Computed values

| crystal | system | theory | remark | electronic energy of the doublet relative to the quartet [eV] |
|---|---|---|---|---|
| gaseous CoCp(C2H4)⁺ | quartet, cation of: (cyclopentadienyl)(ethylene)cobalt | PBE0-D3(BJ)//ωB97X-D3(BJ) | the doublet is spin-contaminated, so the true gap may differ much | 0.43 |